Computed values

Task: estimate the PET-OMat-S (machine-learned potential) result for SrTiNiAs2 in I-4m2.
Answer: Voigt–Reuss–Hill shear modulus 28.47 GPa, Hill-averaged Young's modulus 74.48 GPa, elastic constant C11 113.2 GPa, elastic constant C12 45.71 GPa, elastic constant C13 46.47 GPa and elastic constant C33 83.47 GPa